Calculated properties

| Crystal | Symmetry | Case | Functional | Remark | Formation energy [eV] |
|---|---|---|---|---|---|
| ScPd<sub>7</sub>P<sub>2</sub> | I4/mmm, No. 139 | neutral P-on-Pd antisite defect (PPd) (11-fold site), 30-atom supercell, elemental reference states | MACE-MPA-0 (machine-learned potential) | - | 1.24 |
| MnIr3Al2 | P4/mmm | neutral Al vacancy, 24-atom cell, from the pure elements | LAK | doubtful: it includes the strain energy of another functional's geometry | 3.59 |
| MnV2ZrO6 | R3 | neutral H interstitial, 40-atom cell, from the pure elements | DFT-HSE06 | doubtful: it includes the strain energy of another functional's geometry | 1.37 |
| MoZn3 | Pm-3m | neutral C interstitial, 32-atom cell, Zn-rich | DFT-PBEsol | - | 1.61 |
| Ca<sub>4</sub>GaSb | P4/mmm, No. 123 | neutral Sb vacancy (VSb), 24-atom supercell, elemental reference states | DFT (LDA) | - | 3.59 |
| TaW<sub>2</sub> | I4/mmm, No. 139 | neutral interstitial N (N<sub>i</sub>), in the tungsten-rich limit, using a cell of 27 atoms | LAK | doubtful: it includes the strain energy of another functional's geometry | -1.15 |
| Ti2PdN | R-3m | neutral Ti-on-Pd antisite, 28-atom cell, from the pure elements | DFT-HSE06 | doubtful: it includes the strain energy of another functional's geometry | 0.82 |
| TaIrZn<sub>2</sub> | I-4m2, No. 119 | neutral Ta-on-Ir antisite defect (TaIr), 32-atom supercell, elemental reference states | DFT (LDA) | doubtful: it includes the strain energy of another functional's geometry | 2.87 |
| CoPd<sub>7</sub> | Fm-3m, No. 225 | neutral interstitial H (H<sub>i</sub>), in the palladium-rich limit, using a cell of 32 atoms | DFT-r2SCAN | doubtful | 0.10 |
| Cd<sub>4</sub>ZnSeTe<sub>4</sub> | I-4m2, No. 119 | neutral Cd-on-Te antisite defect (CdTe) (next to 2 Cd and 2 Zn), 30-atom supercell, elemental reference states | DFT-PBEsol | - | 3.06 |
| LaScGa2 | P4/mmm | neutral La vacancy, 32-atom cell, from the pure elements | DFT-HSE06 | doubtful: it includes the strain energy of another functional's geometry | 1.64 |
| Ta<sub>5</sub>GaSi<sub>2</sub> | I4/mcm, No. 140 | neutral Ta vacancy (VTa) (4-fold site), 32-atom supercell, elemental reference states | optB88-vdW | doubtful: it includes the strain energy of another functional's geometry | 3.05 |
| InGa<sub>7</sub>As<sub>8</sub> | Pm, No. 6 | neutral interstitial H (H<sub>i</sub>), 32-atom supercell, elemental reference states | optPBE-vdW | doubtful: it includes the strain energy of another functional's geometry | 1.80 |
| Ag<sub>4</sub>Cu<sub>3</sub> | R3m, No. 160 | neutral interstitial Cu (Cu<sub>i</sub>), in the silver-rich limit, using a cell of 28 atoms | MACE-MPA-0 (machine-learned potential) | - | 1.37 |
| Sc<sub>5</sub>Te<sub>2</sub> | Cmcm, No. 63 | neutral Te vacancy (VTe) (site 1 of 2), in the scandium-rich limit, using a cell of 28 atoms | DFT-HSE06 | doubtful: it includes the strain energy of another functional's geometry | 1.18 |
| TaVAl | Imma, No. 74 | neutral Ta-on-vanadium antisite defect (Ta<sub>V</sub>), 36-atom supercell, elemental reference states | PET-OMat-S (machine-learned potential) | - | 0.45 |